Relaxed structures from a DFT study of CH3C(O)CHCCH2 adsorbed on Al/Cu-terminated η2-CuAl(001) (axes b < c < a)

They can include metastable forms and reference structures, such as a clean host or a free molecule. Learned potentials proposed many of the starting structures, and made any amorphous part.

A slab (Al60C5Cu55H6O), relaxed in rev-vdW-DF2 with the first 80 atoms held:
127
Lattice="11.861 0 0 -5.7262 10.3872 0 0 0 27.5" pbc="T T F"
Al 3.222 1.439 6
Cu 5.719 1.651 6.026
Al -0.295 3.516 6
Cu 2.202 3.728 6.026
Al 8.048 5.594 6
Cu -1.315 5.806 6.026
Al 4.531 7.671 6
Cu 7.028 7.883 6.026
Al 1.013 9.749 6
Cu 3.511 9.961 6.026
Al 8.217 1.863 6.053
Al 4.699 3.94 6.053
Al 1.182 6.018 6.053
Al -2.335 8.095 6.053
Al 6.008 10.173 6.053
Cu 1.074 1.818 7.314
Cu 9.417 3.895 7.314
Cu 5.9 5.973 7.314
Cu 2.382 8.05 7.314
Cu -1.135 10.128 7.314
Cu 10.333 1.429 7.399
Cu 6.815 3.507 7.399
Cu 3.298 5.584 7.399
Cu -0.219 7.662 7.399
Cu -3.737 9.739 7.399
Al 5.745 1.694 8.638
Al 2.228 3.772 8.638
Al -1.29 5.849 8.638
Al 7.054 7.926 8.638
Al 3.536 10.004 8.638
Al 2.954 0.985 8.86
Al -0.563 3.063 8.86
Al 7.78 5.14 8.86
Al 4.263 7.217 8.86
Al 0.745 9.295 8.86
Al 0.163 0.276 9.083
Al 8.507 2.353 9.083
Al 4.989 4.431 9.083
Al 1.472 6.508 9.083
Al -2.046 8.586 9.083
Cu 7.436 0.541 10.321
Cu 3.919 2.618 10.321
Cu 0.401 4.696 10.321
Cu -3.116 6.773 10.321
Cu 5.227 8.851 10.321
Cu 4.834 0.152 10.406
Cu 1.317 2.229 10.406
Cu -2.201 4.307 10.406
Cu 6.143 6.384 10.406
Cu 2.625 8.462 10.406
Al 9.552 0.107 11.668
Cu 0.189 0.319 11.694
Al 2.686 0.531 11.72
Al 6.035 2.185 11.668
Cu 8.532 2.397 11.694
Al -0.832 2.608 11.72
Al 2.517 4.262 11.668
Cu 5.015 4.474 11.694
Al 7.512 4.686 11.72
Al -1 6.34 11.668
Cu 1.497 6.551 11.694
Al 3.995 6.763 11.72
Al -4.518 8.417 11.668
Cu -2.02 8.629 11.694
Al 0.477 8.841 11.72
Cu 7.404 0.486 12.982
Cu 3.886 2.564 12.982
Cu 0.369 4.641 12.982
Cu -3.148 6.718 12.982
Cu 5.195 8.796 12.982
Cu 4.802 0.097 13.067
Cu 1.284 2.175 13.067
Cu -2.233 4.252 13.067
Cu 6.111 6.33 13.067
Cu 2.593 8.407 13.067
Al 0.214 0.362 14.305
Al 8.557 2.44 14.305
Al 5.04 4.517 14.305
Al 1.523 6.595 14.305
Al -1.995 8.672 14.305
Al 5.751 1.749 14.55
Al 2.256 3.851 14.526
Al -1.249 5.915 14.547
Al 7.102 7.985 14.517
Al 3.607 10.041 14.521
Al 2.938 1.045 14.735
Al -0.538 3.115 14.747
Al 4.308 7.239 14.73
Al 7.813 5.186 14.756
Al 0.766 9.338 14.806
Cu 7.691 0.903 15.985
Cu 10.23 1.296 16.034
Cu 6.744 3.35 16.046
Cu -3.822 9.587 16.048
Cu 3.196 5.457 16.068
Cu -0.289 7.521 16.105
Cu 5.488 9.264 16.132
Cu 4.151 3.072 16.161
Cu 0.643 5.133 16.208
Cu -2.848 7.194 16.197
Al -1.579 9.377 17.024
Al 0.566 0.963 17.101
Al 5.399 5.119 17.113
Al 1.927 7.28 17.144
Cu 3.039 1.14 17.236
Cu 4.37 7.364 17.224
Cu -0.526 3.175 17.25
Al 1.968 3.364 17.302
Cu 7.855 5.24 17.263
Al -1.579 5.365 17.286
Al 6.825 7.519 17.29
Al 5.505 1.471 17.434
Al 8.784 2.844 17.401
Cu 0.931 9.506 17.376
Al 3.448 9.687 17.484
C 6.703 0.923 18.933
O 3.826 10.384 19.138
C 7.927 1.718 19.268
C 9.166 1.152 19.606
H -0.263 9.674 19.598
C 0.743 10.103 19.571
H 7.683 2.651 19.797
H -0.731 1.925 19.977
H 1.466 9.66 20.265
C 10.154 1.854 20.485
H 9.816 2.857 20.773
H 10.303 1.247 21.393

A slab (Al60C5Cu55H6O), relaxed in rev-vdW-DF2 with the first 80 atoms held:
127
Lattice="11.861 0 0 -5.7262 10.3872 0 0 0 27.5" pbc="T T F"
Al 3.222 1.439 6
Cu 5.719 1.651 6.026
Al -0.295 3.516 6
Cu 2.202 3.728 6.026
Al 8.048 5.594 6
Cu -1.315 5.806 6.026
Al 4.531 7.671 6
Cu 7.028 7.883 6.026
Al 1.013 9.749 6
Cu 3.511 9.961 6.026
Al 8.217 1.863 6.053
Al 4.699 3.94 6.053
Al 1.182 6.018 6.053
Al -2.335 8.095 6.053
Al 6.008 10.173 6.053
Cu 1.074 1.818 7.314
Cu 9.417 3.895 7.314
Cu 5.9 5.973 7.314
Cu 2.382 8.05 7.314
Cu -1.135 10.128 7.314
Cu 10.333 1.429 7.399
Cu 6.815 3.507 7.399
Cu 3.298 5.584 7.399
Cu -0.219 7.662 7.399
Cu -3.737 9.739 7.399
Al 5.745 1.694 8.638
Al 2.228 3.772 8.638
Al -1.29 5.849 8.638
Al 7.054 7.926 8.638
Al 3.536 10.004 8.638
Al 2.954 0.985 8.86
Al -0.563 3.063 8.86
Al 7.78 5.14 8.86
Al 4.263 7.217 8.86
Al 0.745 9.295 8.86
Al 0.163 0.276 9.083
Al 8.507 2.353 9.083
Al 4.989 4.431 9.083
Al 1.472 6.508 9.083
Al -2.046 8.586 9.083
Cu 7.436 0.541 10.321
Cu 3.919 2.618 10.321
Cu 0.401 4.696 10.321
Cu -3.116 6.773 10.321
Cu 5.227 8.851 10.321
Cu 4.834 0.152 10.406
Cu 1.317 2.229 10.406
Cu -2.201 4.307 10.406
Cu 6.143 6.384 10.406
Cu 2.625 8.462 10.406
Al 9.552 0.107 11.668
Cu 0.189 0.319 11.694
Al 2.686 0.531 11.72
Al 6.035 2.185 11.668
Cu 8.532 2.397 11.694
Al -0.832 2.608 11.72
Al 2.517 4.262 11.668
Cu 5.015 4.474 11.694
Al 7.512 4.686 11.72
Al -1 6.34 11.668
Cu 1.497 6.551 11.694
Al 3.995 6.763 11.72
Al -4.518 8.417 11.668
Cu -2.02 8.629 11.694
Al 0.477 8.841 11.72
Cu 7.404 0.486 12.982
Cu 3.886 2.564 12.982
Cu 0.369 4.641 12.982
Cu -3.148 6.718 12.982
Cu 5.195 8.796 12.982
Cu 4.802 0.097 13.067
Cu 1.284 2.175 13.067
Cu -2.233 4.252 13.067
Cu 6.111 6.33 13.067
Cu 2.593 8.407 13.067
Al 0.214 0.362 14.305
Al 8.557 2.44 14.305
Al 5.04 4.517 14.305
Al 1.523 6.595 14.305
Al -1.995 8.672 14.305
Al 2.279 3.84 14.531
Al -1.254 5.913 14.526
Al 7.093 8 14.532
Al 5.752 1.753 14.569
Al 3.565 10.017 14.594
Al -0.533 3.117 14.728
Al 7.807 5.182 14.743
Al 4.323 7.241 14.749
Al 0.739 9.308 14.67
Al 2.957 1.048 14.757
Cu 7.671 0.948 16.037
Cu 10.245 1.324 16.004
Cu 6.775 3.349 16.077
Cu 3.217 5.454 16.071
Cu -0.305 7.504 16.055
Cu -3.813 9.604 16.077
Cu 4.223 3.044 16.227
Cu 0.669 5.133 16.175
Cu -2.856 7.211 16.183
Cu 5.454 9.317 16.195
Al 0.57 0.978 17.138
Al 5.422 5.166 17.08
Al 1.921 7.274 17.116
Al -1.586 9.332 17.106
Cu 0.844 9.438 17.11
Cu -0.466 3.201 17.222
Cu 7.876 5.271 17.239
Cu 3.086 1.139 17.261
Al 2.012 3.371 17.297
Al -1.55 5.387 17.263
Cu 4.342 7.423 17.252
Al 6.817 7.553 17.302
Al 8.884 2.907 17.41
Al 5.641 1.348 17.539
Al 3.298 9.808 17.588
O 6.351 1.61 19.18
C 9.29 0.506 19.257
C 8.733 1.872 19.48
C 7.393 2.274 19.61
H 6.316 4.125 19.779
H 4.979 9.492 20.034
C 10.226 0.084 20.135
H 9.404 2.531 20.052
C 7.065 3.545 20.341
H 7.946 4.169 20.533
H 10.547 0.688 20.995
H 6.604 3.269 21.304

A slab (Al60C5Cu55H6O), relaxed in rev-vdW-DF2 with the first 80 atoms held:
127
Lattice="11.861 0 0 -5.7262 10.3872 0 0 0 27.5" pbc="T T F"
Al 3.222 1.439 6
Cu 5.719 1.651 6.026
Al -0.295 3.516 6
Cu 2.202 3.728 6.026
Al 8.048 5.594 6
Cu -1.315 5.806 6.026
Al 4.531 7.671 6
Cu 7.028 7.883 6.026
Al 1.013 9.749 6
Cu 3.511 9.961 6.026
Al 8.217 1.863 6.053
Al 4.699 3.94 6.053
Al 1.182 6.018 6.053
Al -2.335 8.095 6.053
Al 6.008 10.173 6.053
Cu 1.074 1.818 7.314
Cu 9.417 3.895 7.314
Cu 5.9 5.973 7.314
Cu 2.382 8.05 7.314
Cu -1.135 10.128 7.314
Cu 10.333 1.429 7.399
Cu 6.815 3.507 7.399
Cu 3.298 5.584 7.399
Cu -0.219 7.662 7.399
Cu -3.737 9.739 7.399
Al 5.745 1.694 8.638
Al 2.228 3.772 8.638
Al -1.29 5.849 8.638
Al 7.054 7.926 8.638
Al 3.536 10.004 8.638
Al 2.954 0.985 8.86
Al -0.563 3.063 8.86
Al 7.78 5.14 8.86
Al 4.263 7.217 8.86
Al 0.745 9.295 8.86
Al 0.163 0.276 9.083
Al 8.507 2.353 9.083
Al 4.989 4.431 9.083
Al 1.472 6.508 9.083
Al -2.046 8.586 9.083
Cu 7.436 0.541 10.321
Cu 3.919 2.618 10.321
Cu 0.401 4.696 10.321
Cu -3.116 6.773 10.321
Cu 5.227 8.851 10.321
Cu 4.834 0.152 10.406
Cu 1.317 2.229 10.406
Cu -2.201 4.307 10.406
Cu 6.143 6.384 10.406
Cu 2.625 8.462 10.406
Al 9.552 0.107 11.668
Cu 0.189 0.319 11.694
Al 2.686 0.531 11.72
Al 6.035 2.185 11.668
Cu 8.532 2.397 11.694
Al -0.832 2.608 11.72
Al 2.517 4.262 11.668
Cu 5.015 4.474 11.694
Al 7.512 4.686 11.72
Al -1 6.34 11.668
Cu 1.497 6.551 11.694
Al 3.995 6.763 11.72
Al -4.518 8.417 11.668
Cu -2.02 8.629 11.694
Al 0.477 8.841 11.72
Cu 7.404 0.486 12.982
Cu 3.886 2.564 12.982
Cu 0.369 4.641 12.982
Cu -3.148 6.718 12.982
Cu 5.195 8.796 12.982
Cu 4.802 0.097 13.067
Cu 1.284 2.175 13.067
Cu -2.233 4.252 13.067
Cu 6.111 6.33 13.067
Cu 2.593 8.407 13.067
Al 0.214 0.362 14.305
Al 8.557 2.44 14.305
Al 5.04 4.517 14.305
Al 1.523 6.595 14.305
Al -1.995 8.672 14.305
Al 2.286 3.832 14.532
Al -1.253 5.908 14.525
Al 7.11 8.012 14.534
Al 5.736 1.748 14.579
Al 3.563 10.024 14.563
Al -0.534 3.108 14.683
Al 7.799 5.183 14.749
Al 4.32 7.234 14.739
Al 0.738 9.305 14.669
Al 2.953 1.04 14.793
Cu 10.267 1.316 15.939
Cu 7.67 0.928 16.009
Cu -0.308 7.506 16.049
Cu 6.776 3.333 16.088
Cu 3.231 5.438 16.069
Cu 5.439 9.282 16.113
Cu 0.686 5.13 16.151
Cu -2.86 7.208 16.18
Cu -3.879 9.633 16.163
Cu 4.218 3.017 16.279
Cu -0.465 3.216 17.135
Al 5.425 5.141 17.106
Al 1.917 7.245 17.122
Al -1.597 9.334 17.103
Cu 0.851 9.419 17.116
Cu 4.348 7.398 17.24
Cu 3.046 1.113 17.325
Al 8.938 2.899 17.336
Al 1.957 3.295 17.268
Cu 7.89 5.252 17.251
Al -1.522 5.409 17.265
Al 6.814 7.544 17.292
Al 3.308 9.768 17.526
Al 0.334 0.864 17.556
Al 5.683 1.337 17.569
C 9.682 0.609 18.989
O 6.619 1.483 19.128
C 11.054 0.445 19.377
C 9.014 1.815 19.434
H 5.668 9.788 19.461
C 7.641 2.162 19.578
H 6.518 3.963 19.893
H 9.65 2.503 20.011
H -0.416 1.091 20.178
C 7.282 3.361 20.411
H 8.145 3.994 20.649
H 6.828 3.004 21.351

A slab (Al60C5Cu55H6O), relaxed in rev-vdW-DF2 with the first 80 atoms held:
127
Lattice="11.861 0 0 -5.7262 10.3872 0 0 0 27.5" pbc="T T F"
Al 3.222 1.439 6
Cu 5.719 1.651 6.026
Al -0.295 3.516 6
Cu 2.202 3.728 6.026
Al 8.048 5.594 6
Cu -1.315 5.806 6.026
Al 4.531 7.671 6
Cu 7.028 7.883 6.026
Al 1.013 9.749 6
Cu 3.511 9.961 6.026
Al 8.217 1.863 6.053
Al 4.699 3.94 6.053
Al 1.182 6.018 6.053
Al -2.335 8.095 6.053
Al 6.008 10.173 6.053
Cu 1.074 1.818 7.314
Cu 9.417 3.895 7.314
Cu 5.9 5.973 7.314
Cu 2.382 8.05 7.314
Cu -1.135 10.128 7.314
Cu 10.333 1.429 7.399
Cu 6.815 3.507 7.399
Cu 3.298 5.584 7.399
Cu -0.219 7.662 7.399
Cu -3.737 9.739 7.399
Al 5.745 1.694 8.638
Al 2.228 3.772 8.638
Al -1.29 5.849 8.638
Al 7.054 7.926 8.638
Al 3.536 10.004 8.638
Al 2.954 0.985 8.86
Al -0.563 3.063 8.86
Al 7.78 5.14 8.86
Al 4.263 7.217 8.86
Al 0.745 9.295 8.86
Al 0.163 0.276 9.083
Al 8.507 2.353 9.083
Al 4.989 4.431 9.083
Al 1.472 6.508 9.083
Al -2.046 8.586 9.083
Cu 7.436 0.541 10.321
Cu 3.919 2.618 10.321
Cu 0.401 4.696 10.321
Cu -3.116 6.773 10.321
Cu 5.227 8.851 10.321
Cu 4.834 0.152 10.406
Cu 1.317 2.229 10.406
Cu -2.201 4.307 10.406
Cu 6.143 6.384 10.406
Cu 2.625 8.462 10.406
Al 9.552 0.107 11.668
Cu 0.189 0.319 11.694
Al 2.686 0.531 11.72
Al 6.035 2.185 11.668
Cu 8.532 2.397 11.694
Al -0.832 2.608 11.72
Al 2.517 4.262 11.668
Cu 5.015 4.474 11.694
Al 7.512 4.686 11.72
Al -1 6.34 11.668
Cu 1.497 6.551 11.694
Al 3.995 6.763 11.72
Al -4.518 8.417 11.668
Cu -2.02 8.629 11.694
Al 0.477 8.841 11.72
Cu 7.404 0.486 12.982
Cu 3.886 2.564 12.982
Cu 0.369 4.641 12.982
Cu -3.148 6.718 12.982
Cu 5.195 8.796 12.982
Cu 4.802 0.097 13.067
Cu 1.284 2.175 13.067
Cu -2.233 4.252 13.067
Cu 6.111 6.33 13.067
Cu 2.593 8.407 13.067
Al 0.214 0.362 14.305
Al 8.557 2.44 14.305
Al 5.04 4.517 14.305
Al 1.523 6.595 14.305
Al -1.995 8.672 14.305
Al 5.78 1.772 14.531
Al 7.099 7.996 14.532
Al 3.575 10.066 14.526
Al 2.276 3.806 14.569
Al -1.292 5.881 14.594
Al -0.549 3.063 14.671
Al 7.772 5.204 14.749
Al 4.286 7.262 14.744
Al 0.778 9.348 14.728
Al 3.008 1.018 14.757
Cu 0.644 5.099 16.037
Cu -0.269 7.533 16.005
Cu 10.236 1.278 16.055
Cu 6.74 3.373 16.071
Cu 3.18 5.472 16.077
Cu -3.818 9.607 16.077
Cu 7.69 0.987 16.176
Cu 4.145 3.091 16.227
Cu -2.817 7.197 16.195
Cu 5.485 9.29 16.183
Al 0.595 1.039 17.106
Al 8.961 3.117 17.116
Cu -0.486 3.218 17.11
Al 5.424 5.164 17.08
Al -1.627 9.281 17.137
Cu 4.332 7.364 17.24
Cu 0.82 9.446 17.222
Cu 3.025 1.174 17.261
Al 5.498 1.312 17.298
Cu 7.923 5.309 17.252
Al 6.841 7.539 17.302
Al 3.257 9.553 17.263
Al 1.775 7.106 17.412
Al 1.975 3.513 17.539
Al -1.345 5.546 17.589
O 1.864 4.26 19.181
C -0.523 6.3 19.258
C 0.943 6.473 19.481
C 1.942 5.492 19.611
H 4.082 5.438 19.785
H -2.433 6.858 20.038
C -1.344 6.912 20.139
H 1.195 7.379 20.053
C 3.212 5.818 20.344
H 3.336 6.891 20.533
H -0.97 7.482 21.001
H 3.191 5.284 21.309

A slab (Al60C5Cu55H6O), relaxed in rev-vdW-DF2 with the first 80 atoms held:
127
Lattice="11.861 0 0 -5.7262 10.3872 0 0 0 27.5" pbc="T T F"
Al 3.222 1.439 6
Cu 5.719 1.651 6.026
Al -0.295 3.516 6
Cu 2.202 3.728 6.026
Al 8.048 5.594 6
Cu -1.315 5.806 6.026
Al 4.531 7.671 6
Cu 7.028 7.883 6.026
Al 1.013 9.749 6
Cu 3.511 9.961 6.026
Al 8.217 1.863 6.053
Al 4.699 3.94 6.053
Al 1.182 6.018 6.053
Al -2.335 8.095 6.053
Al 6.008 10.173 6.053
Cu 1.074 1.818 7.314
Cu 9.417 3.895 7.314
Cu 5.9 5.973 7.314
Cu 2.382 8.05 7.314
Cu -1.135 10.128 7.314
Cu 10.333 1.429 7.399
Cu 6.815 3.507 7.399
Cu 3.298 5.584 7.399
Cu -0.219 7.662 7.399
Cu -3.737 9.739 7.399
Al 5.745 1.694 8.638
Al 2.228 3.772 8.638
Al -1.29 5.849 8.638
Al 7.054 7.926 8.638
Al 3.536 10.004 8.638
Al 2.954 0.985 8.86
Al -0.563 3.063 8.86
Al 7.78 5.14 8.86
Al 4.263 7.217 8.86
Al 0.745 9.295 8.86
Al 0.163 0.276 9.083
Al 8.507 2.353 9.083
Al 4.989 4.431 9.083
Al 1.472 6.508 9.083
Al -2.046 8.586 9.083
Cu 7.436 0.541 10.321
Cu 3.919 2.618 10.321
Cu 0.401 4.696 10.321
Cu -3.116 6.773 10.321
Cu 5.227 8.851 10.321
Cu 4.834 0.152 10.406
Cu 1.317 2.229 10.406
Cu -2.201 4.307 10.406
Cu 6.143 6.384 10.406
Cu 2.625 8.462 10.406
Al 9.552 0.107 11.668
Cu 0.189 0.319 11.694
Al 2.686 0.531 11.72
Al 6.035 2.185 11.668
Cu 8.532 2.397 11.694
Al -0.832 2.608 11.72
Al 2.517 4.262 11.668
Cu 5.015 4.474 11.694
Al 7.512 4.686 11.72
Al -1 6.34 11.668
Cu 1.497 6.551 11.694
Al 3.995 6.763 11.72
Al -4.518 8.417 11.668
Cu -2.02 8.629 11.694
Al 0.477 8.841 11.72
Cu 7.404 0.486 12.982
Cu 3.886 2.564 12.982
Cu 0.369 4.641 12.982
Cu -3.148 6.718 12.982
Cu 5.195 8.796 12.982
Cu 4.802 0.097 13.067
Cu 1.284 2.175 13.067
Cu -2.233 4.252 13.067
Cu 6.111 6.33 13.067
Cu 2.593 8.407 13.067
Al 0.214 0.362 14.305
Al 8.557 2.44 14.305
Al 5.04 4.517 14.305
Al 1.523 6.595 14.305
Al -1.995 8.672 14.305
Al 5.704 1.765 14.544
Al 2.282 3.841 14.519
Al -1.254 5.919 14.527
Al 7.068 8.006 14.547
Al 3.591 9.941 14.648
Al -0.522 3.128 14.738
Al 7.811 5.19 14.741
Al 4.284 7.227 14.709
Al 0.752 9.278 14.699
Al 2.94 1.05 14.756
Cu 7.623 0.887 15.824
Cu 10.266 1.326 15.98
Cu 6.767 3.349 16.023
Cu 0.637 5.077 16.142
Cu 3.196 5.447 16.076
Cu -0.27 7.48 16.081
Cu -3.811 9.595 16.084
Cu 4.202 3.055 16.211
Cu -2.852 7.195 16.18
Cu 5.437 9.368 16.376
Al 0.615 0.994 17.141
Al 5.409 5.103 17.123
Cu 4.375 7.349 17.138
Al -1.555 9.319 17.096
Cu 0.897 9.43 17.128
Cu 3.14 1.13 17.265
Cu -0.505 3.18 17.251
Al 2.01 3.371 17.304
Cu 7.866 5.238 17.256
Al -1.549 5.392 17.276
Al 6.834 7.537 17.315
Al 8.818 2.859 17.377
Al 1.773 6.967 17.426
Al 5.699 1.43 17.492
Al 3.397 10.277 17.729
O 8.428 1.501 18.606
C 2.155 9.261 18.927
C 7.069 1.256 19.12
C 2.088 7.799 19.255
C 1.231 10.184 19.392
H 3.039 7.425 19.67
H 6.868 3.21 20.035
H 1.273 7.559 19.963
H 0.413 9.884 20.066
C 6.813 2.147 20.32
H 5.807 1.959 20.725
H 7.554 1.962 21.118
